Si-Si oxidation in the Si(SiH<sub>3</sub>)(OH)<sub>2</sub>-SiH<sub>3</sub> silicon cluster model by HOCl(aq), concerted oxidation with 3 additional explicit waters, etchant concentration 1 mol L⁻¹; PBE0-D3(BJ)/SMD//B3LYP-D4 (remark: this method missed its lab check; the change with temperature is unreliable; only the oxidant's O transfer was searched, and its Cl transfer may be much faster); log10 of the Eyring rate per bond in s⁻¹ (80 °C, 1 mol/L of etchant): 1.2
aqueous-phase oxidation by peroxyacetic acid of the Si-Si bond in silicon modeled as a SiF<sub>3</sub>-SiH(SiH<sub>3</sub>)<sub>2</sub> cluster, extra explicit H2O: 3, etchant: 1 mol/L, reaction type: multistep oxidation; r²SCAN-D4/SMD//B3LYP-D4 (remark: this method missed its lab check; the change with temperature is unreliable); log10 of the Eyring rate per bond in s⁻¹ (80 °C, 1 mol/L of etchant): 7.8
aqueous-phase Si–H hydrolysis by H2O in the SiH(SiH<sub>3</sub>)(OH)-H cluster model of Si, associative route in pure H₂O, 3 explicit waters in addition to the reactants; ωB97M-V/C-PCM//B3LYP-D4 (remark: this method missed its lab check; the change with temperature is unreliable); log10 of the Eyring rate per bond in s⁻¹ (80 °C, in pure water): -4.5; log10 of the Eyring rate per bond in s⁻¹ (160 °C, in pure water): -2.9
aqueous oxalic acid attack breaking the Mo-O bond of MoO<sub>2</sub>(OH)-OMoO<sub>2</sub>OH (MoO<sub>3</sub> cluster model), plus 3 explicit H2O, etchant conc. 1 M, route beginning with attachment of the incoming group to the metal; ωB97M-V/C-PCM//B3LYP-D4 (remark: this method missed its lab check; the change with temperature is unreliable; rough, as its top isn't a saddle; the metal has fewer neighbors than in many solids, so may react far more easily than its film; the metal may hold too few waters; ωB97M-V's barriers on metals are below measured ones; forms with a further bridge, which can be much lower, were left out); log10 of the Eyring rate per bond in s⁻¹ (80 °C, 1 mol/L of etchant): 7.5
aqueous cleavage of the Si-C bond of Si(OH)F2-CH2SiH3 (a cluster model of SiC or SiCO) by water (helped by NH3), 3 additional explicit water molecules, 1 M etchant, associative mechanism; PBE0-D3(BJ)/SMD//B3LYP-D4 (remark: this method missed its lab check; the change with temperature is unreliable); log10 of the Eyring rate per bond in s⁻¹ (80 °C, 1 mol/L of etchant): -7.1
the aqueous cleavage of the Ti-O bond of TiF3-OTi(OH)3 (a cluster model of TiO2) by HCl, 3 further explicit waters, etchant at 1 mol/L, its parts already together, a path on which the metal first binds the new group; r²SCAN-D4/SMD//B3LYP-D4 (remark: this method missed its lab check; the change with temperature is unreliable; the metal has fewer neighbors than in many solids, so may react far more easily than its film; the metal may hold too few waters; ωB97M-V's barriers on metals are below measured ones; forms with a further bridge, which can be much lower, were left out); log10 of the Eyring rate per bond in s⁻¹ (80 °C, 1 mol/L of preassociated etchant): 4.2
silicon nitride wet-etch step in which H2O cleaves the Si-N bond of the model cluster Si(NH<sub>2</sub>)<sub>2</sub>(OH)-NHSiH<sub>3</sub> in aqueous solution, 1 extra explicit H2O, pure water with no added etchant, stepwise via adduct; DLPNO-CCSD(T)/CBS//B3LYP-D4 plus ωB97M-V/SMD solvation (remark: this method missed its lab check; the change with temperature is unreliable; ωB97M-V's Si-N barriers are far below those from measured etch rates); log10 of the Eyring rate per bond in s⁻¹ (80 °C, in pure water): -0.8; log10 of the Eyring rate per bond in s⁻¹ (160 °C, in pure water): 0.2
aqueous Si–N bond cleavage in Si(NH<sub>2</sub>)F<sub>2</sub>-NHSiH<sub>3</sub> (Si3N4 cluster model) by H2O with the assistance of NH<sub>3</sub>, 3 additional explicit water molecules, 1 M etchant, associative mechanism; ωB97M-V/C-PCM//B3LYP-D4 (remark: this method missed its lab check; the change with temperature is unreliable; ωB97M-V's Si-N barriers are far below those from measured etch rates); log10 of the Eyring rate per bond in s⁻¹ (80 °C, 1 mol/L of etchant): 4.1
the aqueous cleavage of the Zr-N bond of ZrF3-NH2 (a cluster model of the oxidised surface of a nitride of Zr) by acid hydrolysis with H3O⁺, 3 further explicit waters, etchant at 1 mol/L, hydrolysis; PBE0-D3(BJ)/SMD//B3LYP-D4 (remark: this method missed its lab check; the change with temperature is unreliable; the metal has fewer neighbors than in many solids, so may react far more easily than its film; the metal may hold too few waters; ωB97M-V's barriers on metals are below measured ones); log10 of the Eyring rate per bond in s⁻¹ (80 °C, 1 mol/L of etchant): 5.3; log10 of the Eyring rate per bond in s⁻¹ (160 °C, 1 mol/L of etchant): 6.8
rupture of the Si-N bond between SiF<sub>2</sub> and NH in ring SiF<sub>2</sub>NH(SiH<sub>2</sub>NH)<sub>2</sub> (cluster model of silicon nitride) by HF with H<sub>3</sub>O⁺ in water, reactants plus 3 explicit H2O, preformed etchant complex conc. 1 M, associative mechanism; LC-ωPBE-D3(BJ)/SMD//B3LYP-D4 (remark: this method missed its lab check; the change with temperature is unreliable; ωB97M-V's Si-N barriers are far below those from measured etch rates); log10 of the Eyring rate per bond in s⁻¹ (80 °C, 1 mol/L of preassociated etchant): 7.6
NH<sub>4</sub>⁺-assisted Si–N cleavage by aqueous HF<sub>2</sub>⁻ in the Si(CH<sub>3</sub>)(NH<sub>2</sub>)<sub>2</sub>-NHSiH<sub>3</sub> model of SiCN, reactants plus 3 explicit H2O, preformed etchant complex conc. 1 M, associative mechanism; ωB97M-V/C-PCM//B3LYP-D4 (remark: this method missed its lab check; the change with temperature is unreliable; probably overstates the barrier, as another protonated group would leave first; another path, with a much lower barrier, may be taken instead; ωB97M-V's Si-N barriers are far below those from measured etch rates); log10 of the Eyring rate per bond in s⁻¹ (80 °C, 1 mol/L of preassociated etchant): 5.4
Sn-N bond breaking by aqueous HCl etchant on surface-oxidized Sn nitride (surface cluster model SnF<sub>3</sub>-NHSn(OH)<sub>3</sub>), 3 extra explicit H2O, [preassociated etchant] = 1 M, via initial coordination of the entering group to the metal; LC-ωPBE-D3(BJ)/SMD//B3LYP-D4 (remark: this method missed its lab check; the change with temperature is unreliable; rough, as its top isn't a saddle; the metal has fewer neighbors than in many solids, so may react far more easily than its film; the metal may hold too few waters; ωB97M-V's barriers on metals are below measured ones; forms with a further bridge, which can be much lower, were left out); log10 of the Eyring rate per bond in s⁻¹ (80 °C, 1 mol/L of preassociated etchant): -1.9
Si-Ge bond breaking by acid hydrolysis (H<sub>3</sub>O⁺, aqueous) in the SiH<sub>2</sub>(OH)-GeH<sub>3</sub> cluster model of SiGe, 3 additional explicit water molecules, 1 M etchant, direct pathway without adduct formation; ωB97M-V/C-PCM//B3LYP-D4 (remark: this method missed its lab check; the change with temperature is unreliable; probably too high, as the hydronium must stay beside the bond; ωB97M-V's barriers for Ge and SiGe are far above those from measured etch rates); log10 of the Eyring rate per bond in s⁻¹ (80 °C, 1 mol/L of etchant): -10.6; log10 of the Eyring rate per bond in s⁻¹ (160 °C, 1 mol/L of etchant): -8.1
water attack on cluster-modeled Ta<sub>2</sub>O<sub>5</sub> (TaO(OH)<sub>2</sub>-OTaO(OH)<sub>2</sub>) with Ta-O bond rupture in aqueous solution, 1 extra explicit H2O, pure water, hydrolysis; PBE0-D3(BJ)/SMD//B3LYP-D4 (remark: this method missed its lab check; the change with temperature is unreliable; rough, as its top isn't a saddle; the metal has fewer neighbors than in many solids, so may react far more easily than its film; the metal may hold too few waters; ωB97M-V's barriers on metals are below measured ones; forms with a further bridge, which can be much lower, were left out); log10 of the Eyring rate per bond in s⁻¹ (80 °C, in pure water): 5.8; log10 of the Eyring rate per bond in s⁻¹ (160 °C, in pure water): 6.9
the aqueous cleavage of the Mo-O bond of MoO2(OH)-OMoO2OH (a cluster model of MoO3) by F⁻, no further explicit waters, etchant at 1 mol/L, a path on which the metal first binds the new group; PBE0-D3(BJ)/SMD//B3LYP-D4 (remark: this method missed its lab check; the change with temperature is unreliable; the vibrations don't confirm a saddle; the metal has fewer neighbors than in many solids, so may react far more easily than its film; the metal may hold too few waters; with so few waters the barrier may be far off; ωB97M-V's barriers on metals are below measured ones; forms with a further bridge, which can be much lower, were left out); log10 of the Eyring rate per bond in s⁻¹ (80 °C, 1 mol/L of etchant): 10.0
Ge–Ge bond scission by NH<sub>2</sub>O⁻ in water for the germanium model cluster Ge(OH)<sub>3</sub>–GeH<sub>3</sub>, 3 additional explicit water molecules, 1 M etchant, associative mechanism; LC-ωPBE-D3(BJ)/SMD//B3LYP-D4 (remark: this method missed its lab check; the change with temperature is unreliable; ωB97M-V's barriers for Ge and SiGe are far above those from measured etch rates); log10 of the Eyring rate per bond in s⁻¹ (80 °C, 1 mol/L of etchant): -2.4
breaking of the Hf-O bond in a cluster model of HfO<sub>2</sub>, Hf(OH)<sub>3</sub>-OHf(OH)<sub>3</sub>, on reaction with H<sub>3</sub>PO<sub>4</sub> in the aqueous phase, plus 2 explicit H2O, etchant conc. 1 M, route beginning with attachment of the incoming group to the metal; ωB97M-V/C-PCM//B3LYP-D4 (remark: this method missed its lab check; the change with temperature is unreliable; the metal has fewer neighbors than in many solids, so may react far more easily than its film; the metal may hold too few waters; ωB97M-V's barriers on metals are below measured ones; forms with a further bridge, which can be much lower, were left out); log10 of the Eyring rate per bond in s⁻¹ (80 °C, 1 mol/L of etchant): 4.6; log10 of the Eyring rate per bond in s⁻¹ (160 °C, 1 mol/L of etchant): 6.3
breaking of the Si-O bond in a cluster model of SiO<sub>2</sub>, Si(OSiH<sub>3</sub>)<sub>2</sub>F-OSiH<sub>3</sub>, on reaction with H<sub>2</sub>SO<sub>4</sub> in the aqueous phase, reactants plus 3 explicit H2O, preformed etchant complex conc. 1 M, associative mechanism; LC-ωPBE-D3(BJ)/SMD//B3LYP-D4 (remark: this method missed its lab check); log10 of the Eyring rate per bond in s⁻¹ (25 °C, 1 mol/L of preassociated etchant): 0.0
aqueous-phase reaction in which H<sub>2</sub>O<sub>2</sub> oxidizes the Ge-H bond of a Ge(SiH<sub>3</sub>)(OH)<sub>2</sub>-H cluster used to model SiGe, extra explicit H2O: 3, etchant: 1 mol/L, reaction type: multistep oxidation; r²SCAN-D4/SMD//B3LYP-D4 (remark: this method missed its lab check; the change with temperature is unreliable; ωB97M-V's barriers for Ge and SiGe are far above those from measured etch rates); log10 of the Eyring rate per bond in s⁻¹ (80 °C, 1 mol/L of etchant): -4.0
cleavage of the Si–O bond in Si(CH<sub>3</sub>)(OH)<sub>2</sub>-OSiH<sub>3</sub>, a molecular model of low-k organosilicate glass, by aqueous H<sub>3</sub>PO<sub>4</sub>, 2 additional explicit water molecules, 1 M etchant, associative mechanism; PBE0-D3(BJ)/SMD//B3LYP-D4 (remark: this method missed its lab check; the change with temperature is unreliable); log10 of the Eyring rate per bond in s⁻¹ (80 °C, 1 mol/L of etchant): 0.3; log10 of the Eyring rate per bond in s⁻¹ (160 °C, 1 mol/L of etchant): 0.9
oxidation of the Si–H bond in the silicon cluster model SiH(SiH<sub>3</sub>)<sub>2</sub>–H by HO<sub>2</sub>⁻ in aqueous solution, extra explicit H2O: 2, etchant: 1 mol/L, reaction type: multistep oxidation; PBE0-D3(BJ)/SMD//B3LYP-D4 (remark: this method missed its lab check; the change with temperature is unreliable); log10 of the Eyring rate per bond in s⁻¹ (80 °C, 1 mol/L of etchant): 0.7
water attack on cluster-modeled TiO<sub>2</sub> (TiF<sub>3</sub>-OTi(OH)<sub>3</sub>) with Ti-O bond rupture in aqueous solution, +3 explicit H2O, pure H2O, hydrolysis; LC-ωPBE-D3(BJ)/SMD//B3LYP-D4 (remark: this method missed its lab check; the change with temperature is unreliable; the metal has fewer neighbors than in many solids, so may react far more easily than its film; the metal may hold too few waters; ωB97M-V's barriers on metals are below measured ones; forms with a further bridge, which can be much lower, were left out); log10 of the Eyring rate per bond in s⁻¹ (80 °C, in pure water): 5.7; log10 of the Eyring rate per bond in s⁻¹ (160 °C, in pure water): 7.0
In-As bond breaking by acid hydrolysis (H<sub>3</sub>O⁺, aqueous) in the In(OH)<sub>2</sub>(H<sub>2</sub>O)-AsH<sub>2</sub> cluster model of InAs, microsolvated by 3 additional H2O, c(etchant) = 1 mol/L, bond hydrolysis; LC-ωPBE-D3(BJ)/SMD//B3LYP-D4 (remark: this method missed its lab check; the change with temperature is unreliable; the metal has fewer neighbors than in many solids, so may react far more easily than its film; the metal may hold too few waters; ωB97M-V's barriers on metals are below measured ones); log10 of the Eyring rate per bond in s⁻¹ (80 °C, 1 mol/L of etchant): 1.0
aqueous cleavage of the Si-P bond of SiH2(OH)-PH2 (a cluster model of phosphorus-doped silicon) by acid hydrolysis with H3O⁺, 3 additional explicit water molecules, 1 M etchant, direct pathway without adduct formation; DLPNO-CCSD(T)/CBS//B3LYP-D4 plus ωB97M-V/SMD solvation (remark: this method missed its lab check; the change with temperature is unreliable; probably too high, as the hydronium must stay beside the bond); log10 of the Eyring rate per bond in s⁻¹ (80 °C, 1 mol/L of etchant): -0.4; log10 of the Eyring rate per bond in s⁻¹ (160 °C, 1 mol/L of etchant): 0.4
water attack on cluster-modeled SiGe (Si(GeH<sub>3</sub>)(SiH<sub>3</sub>)(OH)-GeH<sub>3</sub>) with Si-Ge bond rupture in aqueous solution, extra explicit H2O: 3, medium: pure water, mechanism: direct with no adduct; ωB97M-V/C-PCM//B3LYP-D4 (remark: this method missed its lab check; the change with temperature is unreliable; ωB97M-V's barriers for Ge and SiGe are far above those from measured etch rates); log10 of the Eyring rate per bond in s⁻¹ (80 °C, in pure water): -2.9; log10 of the Eyring rate per bond in s⁻¹ (160 °C, in pure water): -1.7
cleavage of the W–O bond by aqueous OH⁻ in the WO<sub>2</sub>(OH)-OWO<sub>2</sub>OH cluster model of WO<sub>3</sub>, microsolvated by 6 additional H2O, c(etchant) = 1 mol/L, bond hydrolysis; r²SCAN-D4/SMD//B3LYP-D4 (remark: this method missed its lab check; the change with temperature is unreliable; the metal has fewer neighbors than in many solids, so may react far more easily than its film; the metal may hold too few waters; ωB97M-V's barriers on metals are below measured ones; forms with a further bridge, which can be much lower, were left out); log10 of the Eyring rate per bond in s⁻¹ (80 °C, 1 mol/L of etchant): 7.2
the aqueous cleavage of the Si-O bond of Si(C(CH3)3)(OH)2-OSiH3 (a cluster model of a low-k film or a silane's monolayer) by HF with H3O⁺, 3 further explicit waters, etchant at 1 mol/L, its parts already together, associative path; PBE0-D3(BJ)/SMD//B3LYP-D4 (remark: this method missed its lab check; the change with temperature is unreliable); log10 of the Eyring rate per bond in s⁻¹ (80 °C, 1 mol/L of preassociated etchant): -0.5
the aqueous cleavage of the Si-O bond of Si(OH)F2-OSiH3 (a cluster model of SiO2) by H3PO4, no further explicit waters, etchant at 1 mol/L, associative path; PBE0-D3(BJ)/SMD//B3LYP-D4 (remark: this method missed its lab check; the change with temperature is unreliable); log10 of the Eyring rate per bond in s⁻¹ (80 °C, 1 mol/L of etchant): 3.4; log10 of the Eyring rate per bond in s⁻¹ (160 °C, 1 mol/L of etchant): 3.5
the aqueous oxidation of the Si-Si bond of SiH2(SiH3)-SiH3 (a cluster model of silicon) by HO2⁻, no further explicit waters, etchant at 1 mol/L, multistep oxidation; DLPNO-CCSD(T)/CBS//B3LYP-D4 plus ωB97M-V/SMD solvation (remark: this method missed its lab check; the change with temperature is unreliable; with so few waters the barrier may be far off); log10 of the Eyring rate per bond in s⁻¹ (80 °C, 1 mol/L of etchant): 7.2
aqueous cleavage of the Si-P bond of SiF3-PH2 (a cluster model of phosphorus-doped silicon) by F⁻, 3 additional explicit water molecules, 1 M etchant, associative mechanism; ωB97M-V/C-PCM//B3LYP-D4 (remark: this method missed its lab check; the change with temperature is unreliable); log10 of the Eyring rate per bond in s⁻¹ (80 °C, 1 mol/L of etchant): 3.6
the aqueous cleavage of the Ti-O bond of Ti(OH)2F-OTi(OH)3 (a cluster model of TiO2) by HCl, 3 further explicit waters, etchant at 1 mol/L, its parts already together, a path on which the metal first binds the new group; ωB97M-V/C-PCM//B3LYP-D4 (remark: this method missed its lab check; the change with temperature is unreliable; a lower path may exist; the metal has fewer neighbors than in many solids, so may react far more easily than its film; the metal may hold too few waters; ωB97M-V's barriers on metals are below measured ones; forms with a further bridge, which can be much lower, were left out); log10 of the Eyring rate per bond in s⁻¹ (80 °C, 1 mol/L of preassociated etchant): 4.2
F⁻-induced Si–O bond scission in the SiGe model cluster SiH<sub>2</sub>(GeH<sub>3</sub>)-OH in water, 3 additional explicit water molecules, 1 M etchant, associative mechanism; r²SCAN-D4/SMD//B3LYP-D4 (remark: this method missed its lab check; the change with temperature is unreliable; rough, as its top isn't a saddle); log10 of the Eyring rate per bond in s⁻¹ (80 °C, 1 mol/L of etchant): -0.2